* gaseous Sn(guan)2, guan: N,N'-diisopropyl-2-dimethylamidoguanidinato: PBE0-D3(BJ) permanent dipole moment 2.06 D, energy of the highest-lying occupied molecular orbital -5.27 eV, calculated H-L gap 4.99 eV, zero-point energy (ZPE) 1523.2 kJ mol⁻¹, standard molar entropy S°_m(298 K) 819 J/(mol K), ω of the strongest IR band (harmonic) 1543 cm-1
* gaseous AsClBr, name: bromochloroarsenic: ωB97M-V without VV10//ωB97X-D3(BJ) total dipole moment 1.53 D
* gaseous Pt(cyclo[C(CH2)CHCHCHCH])(CH3)3: ωB97X-D3(BJ) permanent dipole moment 1.18 D
* gaseous Pd(C8H11O2)2 (C8H11O2 has SMILES CC(=O)C1=C([O-])CCCC1), from the crystal with space group Pbca, 4 formula units per primitive cell: rev-vdW-DF2 total dipole moment 0.00 D, average Pd–O bond length 1.980 Å
* helium–silver neutral-atom pair in isolation, lowest electronic state found, positive if the Ag end is positive: scalar-relativistic r2SCAN electric dipole moment μ(r = 2.2 Å) -1.16 D, electric dipole moment μ(r = 2.4 Å) -0.87 D, electric dipole moment μ(r = 2.6 Å) -0.64 D, electric dipole moment μ(r = 2.8 Å) -0.46 D
* gaseous GaMe(NH2), name: amido(methyl)gallium: ωB97M-V without VV10//ωB97X-D3(BJ) total dipole moment 0.49 D
* titanium–osmium neutral-atom pair in isolation, lowest electronic state found, positive if the Os end is positive: scalar-relativistic r2SCAN electric dipole moment μ(r = 0.3 Å) -0.24 D, electric dipole moment μ(r = 0.35 Å) 0.88 D, electric dipole moment μ(r = 0.4 Å) 0.65 D, electric dipole moment μ(r = 0.45 Å) -2.41 D, electric dipole moment μ(r = 0.5 Å) -0.86 D, electric dipole moment μ(r = 0.6 Å) -0.50 D
* gaseous GaC2H9N2, the monomer of Ga2(C2H7N2)2H4 (C2H7N2 has SMILES CN(C)[NH-]), from the crystal with space group Cc, 2 formula units per primitive cell: rev-vdW-DF2 total dipole moment 1.27 D, lowest harmonic vibrational frequency 64 cm-1
* gaseous AlMe(tBu), name: (tert-butyl)(methyl)aluminium: ωB97M-V without VV10//ωB97X-D3(BJ) total dipole moment 0.22 D
* gaseous AuMe3(C2Me2), C2Me2: 2-butyne: PBE0-D3(BJ) permanent dipole moment 3.07 D, energy of the highest-lying occupied molecular orbital -6.05 eV, calculated H-L gap 5.65 eV, zero-point energy (ZPE) 512.0 kJ mol⁻¹, standard molar entropy S°_m(298 K) 491 J/(mol K), ω of the strongest IR band (harmonic) 3022 cm-1
* gaseous In(OtBu): PBE0-D3(BJ) permanent dipole moment 1.42 D, energy of the highest-lying occupied molecular orbital -6.63 eV, calculated H-L gap 5.30 eV, zero-point energy (ZPE) 326.1 kJ mol⁻¹, standard molar entropy S°_m(298 K) 382 J/(mol K), ω of the strongest IR band (harmonic) 1229 cm-1
* gaseous AlH3(NMe3): PBE0-D3(BJ) permanent dipole moment 5.13 D, energy of the highest-lying occupied molecular orbital -7.35 eV, calculated H-L gap 6.91 eV, zero-point energy (ZPE) 377.9 kJ mol⁻¹, standard molar entropy S°_m(298 K) 344 J/(mol K), ω of the strongest IR band (harmonic) 761 cm-1